First-principles data

- gas-phase reaction Ni(CO)3(PF3) → Ni(CO)2(PF3) + CO: r2SCAN-D4//PBE0-D3(BJ) (remark: this method missed its lab check) BDE at 298 K 153.3 kJ mol⁻¹
- the gas-phase reaction Mg(NHMe)2 → Mg(NHMe) + NHMe: ωB97M(2)//PBE0-D3(BJ) (remark: not checked against measurements) BDE at 298 K 301.4 kJ mol⁻¹